Simulation summary

* diamond cubic Si [Fd-3m], vacancy of Si next to a vacancy of Si, charge +1, spin 1/2, about C2h symmetry, nucleus: Si with 4 Si at 2.35 to 2.38 Å, 3.81 Å from the atom with the most spin, mean of 4 alike: r²SCAN on HSE06 geometries (remark: the ground state is unsure; not the lowest state that a search found; the isotropic part lacks core polarization) isotropic ²⁹Si hyperfine coupling a -16.9 MHz, axial ²⁹Si hyperfine coupling b (A∥ = a + 2b) -1.78 MHz